Simulation summary

Q: What does LDA give for a neutral Va_Ba center in Ba2As [Fm-3m] (24 atoms per supercell)?
A: The DOS near E_F (about ±0.4 eV) is 0.742 states/eV per atom.

Task: estimate the HSE06 result for a neutral Ta vacancy (site 3 of 3) in Ta3W2N5 [Amm2] (50-atom cell).
Answer: DOS near E_F (about ±0.4 eV) 0.221 states/eV per atom

Q: What does r2SCAN give for a neutral Va_Ba center in ordered BaIn3.5Al0.5 [P-4m2] (30 atoms per supercell)?
A: The DOS near E_F (about ±0.4 eV) is 0.295 states/eV per atom.

Q: What does HSE06 give for a Sb_P center in LaRhP [I41md] (substituted fraction x = 1/10)?
A: The DOS near E_F (about ±0.4 eV) is 0.426 states/eV per atom.

Q: What does HSEsol give for a neutral Te vacancy in Ti4BTe2 [I4/m] (28-atom cell)?
A: The DOS near E_F (about ±0.4 eV) is 0.542 states/eV per atom.

Task: estimate the PBEsol result for a neutral Va_C center in Y4CNO2 [I4/mmm] (32 atoms per supercell).
Answer: DOS near E_F (about ±0.4 eV) 0.234 states/eV per atom

Q: What does HSE06 give for a Ga_Pd center in TaPd [P4/nmm] (substituted fraction x = 1/16)?
A: The DOS near E_F (about ±0.4 eV) is 0.446 states/eV per atom.

Task: estimate the vdW-DF3-opt2 result for BaMnRhAsP [C2221].
Answer: DOS near E_F (about ±0.4 eV) 0.640 states/eV per atom

Q: What does LDA give for K3Mn2O8 [R-3m]?
A: The DOS near E_F (about ±0.4 eV) is 0.515 states/eV per atom, the spin polarisation near the Fermi level is 40.91 % and the maximum site-projected spin moment is 0.365 Bohr magnetons.

Task: estimate the HSE06 result for Ti4CrGe3 [I4/mcm].
Answer: DOS near E_F (about ±0.4 eV) 0.416 states/eV per atom

Q: What does HISS give for a neutral Ta_Mg center in Mg2Ta2Ir3 [R-3m] (28 atoms per supercell)?
A: The DOS near E_F (about ±0.4 eV) is 0.180 states/eV per atom.

Task: estimate the HSE06 result for a neutral Va_Zr center (13-fold site) in Zr6RuTe2 [P31m] (27 atoms per supercell).
Answer: DOS near E_F (about ±0.4 eV) 0.634 states/eV per atom

Q: What does PBEsol give for LaAuAl6 [P4/mmm]?
A: The DOS near E_F (about ±0.4 eV) is 0.324 states/eV per atom.

Task: estimate the BEEF-vdW result for Zr4RhGe [I422].
Answer: DOS near E_F (about ±0.4 eV) 1.015 states/eV per atom

Task: estimate the r2SCAN result for Sc substituting for Nb (site 4 of 5) in TaNbC [P3m1] (20% Sc).
Answer: DOS near E_F (about ±0.4 eV) 0.426 states/eV per atom

Q: What does r2SCAN+SOC give for a neutral Nb_Rh center in NbRhSi [Pnma] (24 atoms per supercell)?
A: The DOS near E_F (about ±0.4 eV) is 0.476 states/eV per atom.

Q: What does PBEsol give for a neutral As vacancy (5-fold site) in Sr2Cu4GeAs3 [P-4m2] (30-atom cell)?
A: The DOS near E_F (about ±0.4 eV) is 0.351 states/eV per atom.

Task: estimate the r2SCAN result for a Cd_In center in AgZnIn [P3m1] (substituted fraction x = 1/9) (remark: doubtful).
Answer: DOS near E_F (about ±0.4 eV) 0.283 states/eV per atom

Task: estimate the PBEsol result for a Zn_Ga center in V6PtGa [Pm-3] (substituted fraction x = 1/4).
Answer: DOS near E_F (about ±0.4 eV) 1.219 states/eV per atom

Task: estimate the PBEsol result for a Pb_Ti center in Ti2AlN MAX phase (2.78% Pb-doped).
Answer: DOS near E_F (about ±0.4 eV) 0.436 states/eV per atom

Task: estimate the r2SCAN result for a neutral W-on-Ru antisite (site 2 of 2) in VWRu6 [P-6m2] (24-atom cell).
Answer: DOS near E_F (about ±0.4 eV) 0.955 states/eV per atom

Task: estimate the r2SCAN+SOC result for Ba3Sn8Bi [P3m1].
Answer: DOS near E_F (about ±0.4 eV) 0.405 states/eV per atom

Task: estimate the r2SCAN result for Ga substituting for Al (site 1 of 2) in CuAl3 [I4/mmm] (1 in 24).
Answer: DOS near E_F (about ±0.4 eV) 0.350 states/eV per atom

Task: estimate the r2SCAN result for Ni substituting for Au (8-fold site) in CaAu5 [P6/mmm] (1 in 30).
Answer: DOS near E_F (about ±0.4 eV) 0.334 states/eV per atom